Computed values

## unsupported 6-cation-layer ZrO<sub>2</sub> (-111) slab cleaved from the monoclinic P21/c phase, adsorbate-free, 1 Zn substituted for Zr and 1 O removed per 44 Å² cell, Zn at the film center
r²SCAN+rVV10 results
remark: not checked against measurements
mean effective coordination number of Zn: 4.5
mean bond length of Zn: 2.073 Å
mean Bader charge of Zn: 1.36 e
shortest distance from Zn to O vacancy: 2.27 Å
mean change in the bond vectors far from the dopants: 0.05 Å